At the DD-PBE0 on HSE06 geometries level, a Pt dopant on a Si site in 3C-SiC (F-43m) (3C polytype, charge 0, spin 1, about Cs symmetry, nucleus: C with 3 Si at 1.85 to 1.89 Å and 1 Pt at 2.04 Å, 2.04 Å from the atom with the most spin) (remark: the ground state is unsure) shows an isotropic ¹³C hyperfine coupling constant of 6.26 MHz, a dipolar part of the ¹³C hyperfine interaction, (A∥ − A_iso)/2 of 6.71 MHz and an atomic spin population (Voronoi partitioning) of 0.175 electrons.

At the HSE06 level, the Zn-F pair (Zn_Ga–F_O) in monoclinic Ga2O3 (charge +1, spin 1/2, on the Ga site with 4 O at a mean 1.84 Å and the O site with 3 Ga at a mean 1.91 Å, about C1 symmetry, nucleus: Ga with 4 O at 1.82 to 1.88 Å, 3.28 Å from the atom with the most spin) shows a nuclear quadrupole coupling constant (NQCC) of gallium-69 of 21.6 MHz, a η of 0.79, an atomic spin population (Voronoi partitioning) of -0.003 electrons, a s-orbital spin population in the atom's PAW sphere of -0.002 electrons, a local p-channel spin population (PAW-sphere projection) of -0.003 electrons and an atomic d spin population ρ_d (PAW sphere) of 0.002 electrons.

At the HISS level, a regular C-C bond with added H and OH near the interface of SiO2 on the polar faces of 4H-SiC (model 4) (1.1 Å into the 4H-SiC from interface 1, the Si face, (0001), of 4H-SiC against SiO2) (remark: one site in one model; the defect moves or rebonds away from this site; a lower structure may be missing; a nearby site is lower; a lower state of another sort isn't counted; not checked against measurements) shows a binding energy (positive if bound) relative to a free H atom and a free OH radical (charge +2 before and after) of 5.03 eV and a binding energy (positive if bound) relative to a free H atom and a free OH radical (Fermi level at the VBM of 4H-SiC) of 5.03 eV.

According to r²SCAN ΔSCF on r²SCAN+rVV10 geometries, an O atom (in C2H3O2; bonded to C, and to Hf of the surface) of reacted acetic acid (split into C2H3O2 (on Hf) and H (on O)) on clean surface of HfO2 in the amorphous phase (0.84 nm⁻² coverage) (remark: its lab check passed, but had no case like this; one small patch, and a learned potential made the glass; other products may be lower) has an E_B(O 1s) (adsorbate-free surface E_vac = 0, calibrated to one experimental line) of 537.11 eV, a binding energy offset of the oxygen 1s photoemission peak from the substrate's own peak of 1.50 eV, an O 1s initial-state shift vs. the substrate line of 0.55 eV and a final-state term of ΔE_B(O 1s) relative to the substrate peak of 0.95 eV.

At the r²SCAN-D4//ωB97X-D3(BJ) level, the gas-phase oxidative addition Rh(hfac)(CO)2 + SiH2Cl2 → Rh(SiH2Cl)(hfac)Cl(CO)2 (hfac: hexafluoroacetylacetonate) (remark: the same calculation in ωB97M-V missed its lab check on activation energies) shows an activation enthalpy at 298 K relative to the separated reactants on the singlet surface of 77.6 kJ mol⁻¹.

At the RPBE//rev-vdW-DF2 level, RuF5 on Ru/Si-terminated CsCl-type RuSi(110) precovered with 4.1 I atoms per square nanometre (periodic surface cell of 0.97 square nanometres) (remark: the same calculation in rev-vdW-DF2 missed its lab check on clean surfaces; the surface itself rearranges; an adsorbed state may be short-lived; it may split as it lands) shows a chemisorption or physisorption energy (negative if bound) of -1.08 eV and a ΔΔE_ads vs. clean surface (positive = weaker binding) of 2.09 eV.

According to ωB97X-D3(BJ), the abstraction reaction SiH2I2 + NH2 → SiHI2 + NH3 in the gas phase has a Si–H bond distance (reacting bond, first reactant) of 1.48 Å, a Mayer bond order (MBO) of the reactive Si–H bond in the first reactant of 0.94 and a Hirshfeld partial charge on the Si atom of the first reactant of 0.24 e.

According to HSE06 on r²SCAN geometries, an H atom (of a hydroxyl; nearest O at 0.994 and 1.78 Å; its O has Zn at 1.98 Å (which has 4 O), Zn at 2.12 Å (4 O), Zn at 2.25 Å (3 O)) at interstitial H (charge -1; as a hydroxyl; nearest metals Zn at 2.5 Å, Zn at 2.5 Å, Zn at 2.8 Å, Zn at 2.9 Å and Ga at 3.0 Å) in amorphous Ga-Zn oxide (Ga:Zn = 1:5) (remark: such values missed their lab check, which had only other elements; a learned potential made the glass; metals trap two of the electrons, and in HSE06 such forms are almost never as stable as charge +1; includes a lasting rearrangement of the glass) has a ²H quadrupole coupling constant C_Q of 0.213 MHz and a quadrupole asymmetry parameter η of 0.02.